Computed values

When the reaction Mo(cht)(CO)3 → C10H7MoO3* + H* (by C-H scission; Mo(cht)(CO)3 = tricarbonyl(cycloheptatriene)molybdenum) at a full inhibitor layer of (dimethylamino)trimethylsilane (bound by SiMe3(NMe2) → SiC5H14N* + ½ H2; 2.0 per nm²) on bare W(110) (1.48 nm² cell, gas at 10 Pa) is calculated with transition-state theory on r²SCAN+rVV10 (remark: not checked against measurements; assumes that the H is carried off; the inhibitors move aside, over an unknown barrier; with estimated vibrations), the log10(r$_{net}$ / s⁻¹) per site at 150 °C, competing reactions neglected is -10.7, the log10(r$_{net}$ / s⁻¹) per site at 250 °C, competing reactions neglected is -9.6 and the log10(r$_{net}$ / s⁻¹) per site at 350 °C, competing reactions neglected is -8.7.
We ran transition-state theory on HSE06-D3(BJ)//r²SCAN+rVV10 on the reaction Si-H* + Hf(MeCp)2Me(OMe) → Si-Hf(MeCp)2(OMe)* + CH4 (Hf(MeCp)2Me(OMe) = methoxo(methyl)bis(methylcyclopentadienyl)hafnium) on Si(100)-(2×1) with H-Si-Si-H surface dimers (one H per dimer atom) (1.18 nm² cell, gas at 10 Pa) (remark: r2SCAN+rVV10 missed its lab check on sticking probabilities; with estimated vibrations) and found that its log10(r$_{net}$ / s⁻¹) per site at 150 °C, competing reactions neglected is -7.7, its log10(r$_{net}$ / s⁻¹) per site at 250 °C, competing reactions neglected is -6.6, its log10(r$_{net}$ / s⁻¹) per site at 350 °C, competing reactions neglected is -5.8 and its log10(r$_{net}$ / s⁻¹) per site at 450 °C, competing reactions neglected is -5.2.
When the reaction Ru(EtCp)2 → C14H17Ru* + H* (by C-H scission; Ru(EtCp)2 = bis(ethylcyclopentadienyl)ruthenium) at a full inhibitor layer of diethyl disulfide (bound by Et2S2 → 2 C2H5S*; 2.5 per nm²) on clean ruthenium (0001) surface (1.57 nm² cell, gas at 10 Pa) is calculated with transition-state theory on optB88-vdW//r²SCAN+rVV10 (remark: not checked against measurements; an unconfirmed saddle; assumes that the H is carried off; the inhibitors move aside, over an unknown barrier; with estimated vibrations), the log10(r$_{net}$ / s⁻¹) per site at 150 °C, competing reactions neglected is -0.9, the log10(r$_{net}$ / s⁻¹) per site at 250 °C, competing reactions neglected is -1.0 and the log10(r$_{net}$ / s⁻¹) per site at 350 °C, competing reactions neglected is -1.1.
When the reaction O-H* + MoCl5 → O-MoCl4* + HCl at a full inhibitor layer of (dimethylamino)dimethyl(octyl)silane (bound by SiMe2(nOct)(NMe2) + H* → SiC10H23* + C2H7N; 2.7 per nm²), less one molecule per cell, on a-Al$_2$O$_3$ with a surface OH coverage of 7.2 per nm² (1.11 nm² cell, gas at 10 Pa) is calculated with transition-state theory on HSE06-D3(BJ)//r²SCAN+rVV10 (remark: not checked against measurements; energies may be too low, as the slab itself rearranged; one patch of a glass that a learned potential made; the slab has a lower form; with estimated vibrations), the log10(r$_{net}$ / s⁻¹) per site at 250 °C, competing reactions neglected is 0.1, the log10(r$_{net}$ / s⁻¹) per site at 400 °C, competing reactions neglected is -0.3 and the log10(r$_{net}$ / s⁻¹) per site at 550 °C, competing reactions neglected is -0.5.
We ran transition-state theory on HSE06-D3(BJ)//r²SCAN+rVV10 on the reaction [C5H5N]H* + Hf(NMe2)4 → [C5H5N]Hf(NMe2)3* + HNMe2 (Hf(NMe2)4 = tetrakis(dimethylamido)hafnium) at a full inhibitor layer of pyridine (bound by pyridine + H* → C5H6N*; 1.4 per nm²) on a-TiO$_2$ with a surface OH coverage of 4.1 per nm² (1.46 nm² cell, gas at 10 Pa) (remark: not checked against measurements; a lower path may exist; from a constrained structure, not a true saddle; one patch of a glass that a learned potential made; the reference layer relaxed to a lower form; the top may be a constrained point on the way into the layer; with estimated vibrations) and found that its log10(r$_{net}$ / s⁻¹) per site at 150 °C, competing reactions neglected is 1.7, its log10(r$_{net}$ / s⁻¹) per site at 250 °C, competing reactions neglected is 2.5 and its log10(r$_{net}$ / s⁻¹) per site at 350 °C, competing reactions neglected is 1.6.
We ran transition-state theory on r²SCAN+rVV10 on the reaction O-[C3H9Si]* + MoO2Cl2 → O-MoOCl2(O[C3H9Si])* at a full inhibitor layer of (dimethylamino)trimethylsilane (bound by SiMe3(NMe2) + H* → SiC3H9* + C2H7N; 2.5 per nm²) on a-Si$_2$N$_2$O with NH$_2$, OH and NH surface densities of 1.7, 3.4 and 3.4 nm⁻² (1.18 nm² cell, gas at 10 Pa) (remark: not checked against measurements; its edge-sharing tetrahedra may be unusually reactive; one patch of a glass that a learned potential made; the product can fall back, so it assumes a further step that takes 1 s; the slab has a lower form; with estimated vibrations) and found that its log10(r$_{net}$ / s⁻¹) per site at 250 °C, competing reactions neglected is -14.1, its log10(r$_{net}$ / s⁻¹) per site at 400 °C, competing reactions neglected is -12.6 and its log10(r$_{net}$ / s⁻¹) per site at 550 °C, competing reactions neglected is -12.9.
We ran transition-state theory on rev-vdW-DF2//r²SCAN+rVV10 on the reaction HfI4 → HfI3* + I* at a full inhibitor layer of 3-hexyne (bound by hexyne → C6H9* + ½ H2; 2.7 per nm²), less one molecule per cell, on clean copper (111) surface (1.48 nm² cell, gas at 10 Pa) (remark: not checked against measurements; the inhibitors move aside, over an unknown barrier; with estimated vibrations) and found that its log10(r$_{net}$ / s⁻¹) per site at 150 °C, competing reactions neglected is 3.4, its log10(r$_{net}$ / s⁻¹) per site at 250 °C, competing reactions neglected is 3.0 and its log10(r$_{net}$ / s⁻¹) per site at 350 °C, competing reactions neglected is 2.7.
When the reaction O-H* + Ru(EtCp)2 → O-Ru(EtCp)* + EtCpH (Ru(EtCp)2 = bis(ethylcyclopentadienyl)ruthenium) at a full inhibitor layer of bis(dimethylamino)dimethylsilane (bound by SiMe2(NMe2)2 + 2 H* → SiC4H13N* + C2H7N; 2.0 per nm²), less one molecule per cell, on amorphous WO$_3$ slab with a surface OH density of 4.1 per nm², modeling the native oxide on tungsten (1.46 nm² cell, gas at 10 Pa) is calculated with transition-state theory on HSE06-D3(BJ)//r²SCAN+rVV10 (remark: not checked against measurements; from a constrained structure, not a true saddle; one patch of a glass that a learned potential made; with estimated vibrations), the log10(r$_{net}$ / s⁻¹) per site at 150 °C, competing reactions neglected is -12.9, the log10(r$_{net}$ / s⁻¹) per site at 250 °C, competing reactions neglected is -10.6 and the log10(r$_{net}$ / s⁻¹) per site at 350 °C, competing reactions neglected is -9.1.